Calculated properties

* NbMoF8 (Cmmm, orthorhombic): r²SCAN+U+rVV10 volume 12.4 Å³ per atom
* Hf2WTe2 (I4/mmm, tetragonal): r²SCAN+rVV10 volume 23.1 Å³ per atom